Simulation summary

KO3W (Pm-3m) / DFT (r2SCAN) / net magnetization: 0.0 μ_B/atom
Al4B12TiV (P6/mmm) / DFT (r2SCAN) (remark: the magnetic order is undecided) / net magnetization: 0.0 μ_B/atom
AlGe3Mo3Si2 (P1) / DFT (r2SCAN) / net magnetization: 0.0 μ_B/atom
PbTl2 (P-3m1) / DFT (r2SCAN) / net magnetization: 0.0 μ_B/atom
AsO13Pb4SbSn2 (C2) / DFT (r2SCAN) / net magnetization: 0.0 μ_B/atom
CuPd2Rb2S4 (Fmmm) / r2SCAN+rVV10 / net magnetization: 0.0 μ_B/atom
Rb5AlO4 (Pbca) / DFT (r2SCAN) / net magnetization: 0.0 μ_B/atom
AsCs3Te3 (P213) / DFT (r2SCAN) / net magnetization: 0.0 μ_B/atom
N5Ti3 (I4/m) / DFT (r2SCAN) / net magnetization: 0.0 μ_B/atom
Li3N2 (Immm) / DFT (r2SCAN) / net magnetization: 0.0 μ_B/atom
Pt5Te6 (R-3m) / r2SCAN+D4 / net magnetization: 0.0 μ_B/atom
CsH3Mg (Pnma) / DFT (r2SCAN) / net magnetization: 0.0 μ_B/atom
CaN5NbOTa2 (P31) / hybrid DFT (HSE06) / net magnetization: 0.0 μ_B/atom
CuDyO3 (Pnma) / r2SCAN+U (remark: 4f moments left out) / net magnetization: 0.0 μ_B/atom
bismuth oxide (Pbcn) / r2SCANh / net magnetization: 0.0 μ_B/atom
SeZr (P63/mmc) / DFT (r2SCAN) / net magnetization: 0.0 μ_B/atom